First-principles data

r²SCAN gives Sc₂Te (Pnma, No. 62) a density of 5.08 g/cm³, an energy above competing phases of -7 meV/atom, a cohesive energy of 4.37 eV/atom and a states at Fermi level of 0.80 per eV per atom.
r²SCAN predicts that Pb₃GeO₈ (Immm, No. 71) has a density of 8.87 g/cm³, an energy above competing phases of 74 meV/atom, a cohesive energy of 4.03 eV/atom and a states at Fermi level of 0.02 per eV per atom.
r²SCAN+rVV10 gives RbAgZrS3 (Cmcm) a density of 4.47 g/cm³, an energy above competing phases of 33 meV/atom and a cohesive energy of 4.56 eV/atom.
r²SCAN predicts that InMoTi₂ (P4/mmm, No. 123) has a density of 7.32 g/cm³, an energy above competing phases of -87 meV/atom, a cohesive energy of 4.64 eV/atom and a states at Fermi level of 0.66 per eV per atom.
r²SCAN predicts that AgCoF6 (P-1) has a density of 4.44 g/cm³, an energy above competing phases of 0 meV/atom and a cohesive energy of 3.25 eV/atom.
r²SCAN+rVV10 predicts that spinel magnesium indate (Fd3̄m, No. 227) has a density of 5.95 g/cm³, an energy above competing phases of 45 meV/atom and a cohesive energy of 4.83 eV/atom.
r²SCAN gives half-Heusler NiTiSb a density of 7.32 g/cm³, an energy above competing phases of 52 meV/atom, a cohesive energy of 4.52 eV/atom and a states at Fermi level of 0.73 per eV per atom.
r²SCAN gives antiperovskite SnSc₃C a density of 4.77 g/cm³, an energy above competing phases of -123 meV/atom, a cohesive energy of 5.47 eV/atom and a states at Fermi level of 0.51 per eV per atom.
r²SCAN predicts that Ga₄Ba₃O₉ (P1̄, No. 2) has a density of 5.17 g/cm³, an energy above competing phases of -19 meV/atom and a cohesive energy of 5.22 eV/atom.
When Sn (I41/amd) is measured, the density is 7.3 g/cm³ (A5, 298 K) and the cohesive energy is 3.12 eV per atom (sublimation energy). r²SCAN gives beta-elemental tin a density of 7.15 g/cm³, an energy above competing phases of 126 meV/atom, a cohesive energy of 3.13 eV/atom and a states at Fermi level of 0.44 per eV per atom.
r²SCAN+rVV10 predicts that Sn₃GaHf₅ (P6₃/mcm, No. 193) has a density of 11.91 g/cm³, an energy above competing phases of -59 meV/atom, a cohesive energy of 5.78 eV/atom and a states at Fermi level of 0.52 per eV per atom.
r²SCAN gives ZrBi₆O₁₂ (R3̄, No. 148) a density of 8.78 g/cm³, an energy above competing phases of 91 meV/atom, a cohesive energy of 4.34 eV/atom and a states at Fermi level of 0.37 per eV per atom.
r²SCAN+rVV10 gives NbCu₃Te₂S₂ (Cmm2, No. 35) a density of 5.47 g/cm³, an energy above competing phases of 41 meV/atom and a cohesive energy of 4.30 eV/atom.
r²SCAN predicts that In₄La (Imma, No. 74) has a density of 7.43 g/cm³, an energy above competing phases of 6 meV/atom, a cohesive energy of 3.18 eV/atom and a states at Fermi level of 0.43 per eV per atom.
r²SCAN+rVV10 predicts that BiTeSe (C2/m, No. 12) has a density of 7.41 g/cm³, an energy above competing phases of 43 meV/atom and a cohesive energy of 2.87 eV/atom.
r²SCAN gives BeAg₂GeS₄ (I4̄, No. 82) a density of 4.47 g/cm³, an energy above competing phases of -2 meV/atom and a cohesive energy of 3.69 eV/atom.